First-principles data

We ran DFT (LDA) on Pb$_3$S$_2$Se [P-3m1, No. 164] (remark: doubtful) and found that its elastic stiffness c44 is 54.85 GPa, its Poisson's ratio ν$_H$ in the Hill approximation is 0.266, its longitudinal acoustic velocity (polycrystalline average) is 3.607 km s⁻¹, its v$_t$ (polycrystal) is 2.036 km s⁻¹ and its Θ$_D$ (elastic) is 228.5 K.